Simulation summary

When BiSbSc2Ti2 (I4mm, no. 107) is calculated with DFT-r2SCAN, the mean atomic volume is 21.5 Å3/atom.

When Au3Pt5 (R-3m, no. 166) is calculated with MACE-MPA-0 (machine-learned potential), the mean atomic volume is 16.4 Å3/atom.

When ordered Zr0.5Ti0.5Te2 (P2/m, no. 10) (+2.4% biaxial strain in the (100) plane) is calculated with r2SCAN+D3(BJ), the elastic strain energy is 9.557 meV per atom and the average in-plane stress (σ_xx + σ_yy)/2 (tensile > 0) is 2.147 GPa.

We ran DFT-PBEsol on Fe3Ti2W (P4/mmm, no. 123) and found that its bulk elastic modulus is 216 GPa.

We ran DFT-HSE06 on Ag3NO3Se (R3c, no. 161) (+1.5% uniaxial strain along [1-100]) and found that its theoretical minimum direct band gap is 1.977 eV.

We ran DFT-HSE06 on Ag4Sc5Sn (P4/mmm, no. 123) (on the lattice of Sc5Ag4Al) and found that its theoretical energy gap is 0.00 eV.

We ran DFT-r2SCAN on Ag3InGa2Se6 (C2/m) (+4.5% uniaxial strain along [100]) and found that its mean atomic volume is 21.6 Å3/atom.

We ran DFT-PBEsol on B4CrCuNb4 (P4/m, no. 83) and found that its elastic constant C33 is 453.3 GPa, its elastic constant C44 is 226.1 GPa, its VRH Poisson's ratio is 0.226, its longitudinal wave speed c_L in a polycrystal is 8.001 km/s, its polycrystalline shear wave velocity is 4.760 km/s and its Debye temperature derived from elastic moduli is 700.5 K.

We ran DFT-r2SCAN on CdSnSTe (I-4m2) and found that its mean atomic volume is 26.3 Å3/atom.

We ran PBEsol+DMFT on BaTiAs2 (P63/mmc) (on the lattice of BaHfAs2) and found that its maximum long-time d-shell magnetic moment in the paramagnetic phase is 0.050 μ_B, its largest instantaneous d-shell magnetic moment is 1.486 μ_B and its quasiparticle mass enhancement factor m*/m_b is 1.105.

We ran WC on strontium oxide (SrO) (Pm-3m, no. 221) and found that its hole effective mass (harmonic mean over directions) is 0.740 m₀.

When La3Pt2CuIn3 (P-62m) (+4.5% shear strain between [0001] and [1-100]) is calculated with DFT-PBEsol, the density of states N(E) averaged over approximately E_F ± 0.2 eV is 0.618 states/eV per atom, the elastic strain energy is 7.331 meV per atom and the shear stress τ is 2.276 GPa.

When CdI3Li (C2/m, no. 12) is calculated with optB88-vdW, the ΔH_f is -1.18 eV per atom.

We ran Stillinger-Weber (force field) on Cd3S3Te4Zn4 (R3m, no. 160) and found that its elastic constant C44 is 24.28 GPa, its VRH Poisson's ratio is 0.323, its longitudinal wave speed c_L in a polycrystal is 4.386 km/s, its polycrystalline shear wave velocity is 2.245 km/s and its Debye temperature derived from elastic moduli is 251.3 K.

When O4PtSn (I41md, no. 109) is calculated with DFT-HSE06, the mean atomic volume is 11.4 Å3/atom.

We ran GW (G₀W₀@LDA) on scandium fluoride (ScF3) (Pm-3m, no. 221) (-1% uniaxial strain along [110]) and found that its theoretical minimum direct band gap is 11.65 eV.